DFT results

[ωB97M-V//ωB97X-D3(BJ)] protolytic elimination of CH3OH from Hf(CH3O)2(OH)2 + H2O to form Hf(CH3O)(OH)3 in the gas phase (remark: this method missed its lab check on activation energies; the saddle lies below the separated products): activation enthalpy at 298 K (from separated reactants, singlet path) = -15.5 kJ/mol
[ωB97M-V//ωB97X-D3(BJ)] protolytic elimination of CH4 from SnH3(CH3) + H2 to form SnH4 in the gas phase (remark: this method missed its lab check on activation energies): activation enthalpy at 298 K (from separated reactants, singlet path) = 289.7 kJ/mol
[r2SCAN-D4//ωB97X-D3(BJ)] the gas-phase ligand exchange SiHCl2CH2CH3 + Zn(C2H5)2 → SiCl2(CH2CH3)2 + ZnH(C2H5) (remark: not checked against measurements): activation enthalpy at 298 K (from separated reactants, singlet path) = 96.3 kJ/mol
[r2SCAN-D4//ωB97X-D3(BJ)] protolytic elimination of HF from W(NH2)3F3 + NH3 to form W(NH2)4F2 in the gas phase (remark: the same calculation in ωB97M-V missed its lab check on activation energies; the saddle lies below the separated products): activation enthalpy at 298 K (from separated reactants, singlet path) = 75.1 kJ/mol
[PW6B95-D3(BJ)//ωB97X-D3(BJ)] abstraction Sn(CH3)4(g) + CH3(g) → Sn(CH2)(CH3)3(g) + CH4(g) (remark: the same calculation in ωB97M-V missed its lab check on activation energies): activation enthalpy at 298 K (from separated reactants, doublet path) = 43.7 kJ/mol
[ωB97M-V//ωB97X-D3(BJ)] the gas-phase addition MoO2(acac)2 + SiH2Cl2 → MoO(SiH2ClO)(acac)2Cl, acac: acetylacetonate (remark: not checked against measurements; part of the path wasn't followed, so the barrier may be higher): activation enthalpy at 298 K (from separated reactants, singlet path) = 47.4 kJ/mol
[ωB97M-V//ωB97X-D3(BJ)] protolytic elimination of CH4 from Ta(CH3O)(CH3)2Cl2 + CH3OH to form Ta(CH3O)2(CH3)Cl2 in the gas phase (remark: this method missed its lab check on activation energies): activation enthalpy at 298 K (from separated reactants, singlet path) = 12.1 kJ/mol
[ωB97M-V//ωB97X-D3(BJ)] gas-phase addition of HBr to MoO2Cl2 to form MoO(OH)BrCl2 (remark: not checked against measurements): activation enthalpy at 298 K (from separated reactants, singlet path) = 60.2 kJ/mol
[ωB97M-V//ωB97X-D3(BJ)] homogeneous gas reaction in which HfH3(CH3O) and AlH3 swap ligands to yield HfH4 and AlH2(CH3O) (remark: not checked against measurements; the saddle lies below the separated products): activation enthalpy at 298 K (from separated reactants, singlet path) = -51.0 kJ/mol
[PBE0-D3(BJ)//ωB97X-D3(BJ)] gas-phase Cl2 activation by PtCl2(CO) through oxidative addition to yield PtCl4(CO) (remark: the same calculation in ωB97M-V missed its lab check on activation energies; spin-contaminated): activation enthalpy at 298 K (from separated reactants, singlet path) = 21.9 kJ/mol
[ωB97M-V//ωB97X-D3(BJ)] the gas-phase oxidative addition IrCp + H2O → IrHCp(OH) (remark: this method missed its lab check on activation energies; strong spin-orbit coupling is left out): activation enthalpy at 298 K (from separated reactants, triplet path) = -30.6 kJ/mol
[PW6B95-D3(BJ)//ωB97X-D3(BJ)] reaction Sc(N(CH3)2)3(g) + SiH4(g) → Sc(N(CH3)2)2(SiH3)(g) + HN(CH3)2(g) (remark: not checked against measurements; the saddle lies below the separated products): activation enthalpy at 298 K (from separated reactants, singlet path) = 41.6 kJ/mol